First-principles data

When ordered Hf0.25Ti0.75Si2 in No. 38 (biaxial ε_∥ = -3%, (100) plane) is calculated with PET-OMat-S (machine-learned potential), the volume is 14.3 Å³ per atom.

When H4CoO2BrCl in No. 8 is calculated with MS2 (remark: doubtful: it includes the strain energy of another functional's geometry), the formation energy is -0.94 eV per atom.

We ran PW91 on the indium carbide InC in No. 194 and found that its volume is 16.5 Å³ per atom.

When ordered Ga0.5Al0.5P in No. 160 is calculated with DFT-r2SCAN, the lowest optical phonon at the zone centre (negative if imaginary) is 99.43 cm⁻¹.

When ZrSSe in No. 156 is calculated with PBE+D3(BJ), the shear modulus (Hill average) is 26.74 GPa, the Young's modulus (Hill average) is 64.98 GPa, the elastic constant C11 is 123.9 GPa, the elastic constant C12 is 25.20 GPa and the elastic constant C13 is 9.42 GPa.

We ran revTPSS on Si3C2Ge in P3m1 and found that its calculated band gap is 0.00 eV.

When PbSiGe2 in No. 156 is calculated with DFT-PBEsol, the volume is 27.0 Å³ per atom.

When LaZnGa in P-6m2 is calculated with SevenNet-0 (machine-learned potential) (remark: without LO-TO splitting), the highest zone-center phonon frequency is 147 cm⁻¹.

When Ca2CdZnO4 in Cm is calculated with MACE-MPA-0 (machine-learned potential), the shear modulus (Hill average) is 25.49 GPa, the Young's modulus (Hill average) is 69.42 GPa, the Poisson's ratio (Hill average) is 0.362, the longitudinal speed of sound in a polycrystal is 5.266 km/s, the transverse speed of sound in a polycrystal is 2.452 km/s and the elastic Debye temperature is 327.9 K.

When In4SeS3 in P3m1 is calculated with DFT-PBEsol (remark: doubtful: it includes the strain energy of another functional's geometry), the formation energy is -0.56 eV per atom.

When SbNbP2Br2 in No. 187 is calculated with PBE+D3(BJ), the volume is 21.2 Å³ per atom.

When the barium antimonide BaSb2 in No. 11 (biaxial ε_∥ = +1.5%, (001) plane) is calculated with DFT-r2SCAN, the longest distance from Sb to its first shell of neighbours is 2.940 Å and the strain normal to the (001) plane is -1.733 %.

When ScInGa2O6 in Cm is calculated with DFT-PBEsol (remark: doubtful), the hole mass (harmonic mean over directions) is 3.986 m_e.

When the cobalt palladium germanide CoPdGe in No. 129 is calculated with SevenNet-0 (machine-learned potential), the formation energy is -0.42 eV per atom.

When the lead tin oxide PbSnO2 in No. 11 is calculated with HSE06@PBE, the calculated band gap is 1.13 eV.

We ran PET-MAD-S 1.6 (machine-learned potential) on Al2Ga4N3Sb3 in No. 8 and found that its formation energy is -0.22 eV per atom.

When Pd in Fm-3m is calculated with AM05, the density of states within about 0.2 eV of the Fermi level is 2.129 states/eV per atom, the mean Fermi velocity is 2.972 10⁵ m/s, the shear modulus (Hill average) is 56.13 GPa, the Young's modulus (Hill average) is 154.4 GPa, the elastic constant C11 is 249.7 GPa and the elastic constant C12 is 185.0 GPa. Measurements on Pd (Fm-3m) find a shear modulus of 50 GPa (fcc, 293 K), a Young's modulus of 124 GPa (fcc), a C11 of 221 GPa (fcc, single crystal) and a C12 of 176.04 GPa (single crystal, 300 K).

When intermetallic Co4FePt3 in No. 139 (biaxial ε_∥ = +1%, (001) plane) is calculated with EAM (force field), the volume is 12.3 Å³ per atom.

We ran DFT-PBE on ordered Si0.5Ge0.5 in No. 166 (biaxial ε_∥ = -2%, (0001) plane) and found that its lowest optical phonon at the zone centre (negative if imaginary) is 84.07 cm⁻¹.

When Hg2MgS2Se in No. 156 is calculated with SevenNet-0 (machine-learned potential) (remark: without LO-TO splitting), the highest zone-center phonon frequency is 275 cm⁻¹.

We ran PET-OMAD-S+D3(BJ) (machine-learned potential) on the yttrium scandium indium nitride YSc2InN4 in No. 166 (biaxial ε_∥ = -1%, (10-10) plane) and found that its energy relative to the unstrained cell is 3.210 meV/atom and its mean in-plane stress, positive in tension is -4.316 GPa.

We ran DFT-PBE on rhombohedral Sb in R-3m (-2% biaxial strain in the (0001) plane) and found that its mean Fermi velocity is 6.465 10⁵ m/s.

We ran DFT-PBEsol on the zirconium tungsten silicide ZrW3Si8 in No. 38 (at the lattice parameters of ZrTi3Si8) and found that its density of states within about 0.4 eV of the Fermi level is 0.470 states/eV per atom.

When ordered CsTlI1.5Cl1.5 in No. 160 (biaxial ε_∥ = +0.5%, (0001) plane) is calculated with DFT-PBEsol (remark: doubtful), the mean electron effective mass is 0.25 electron masses.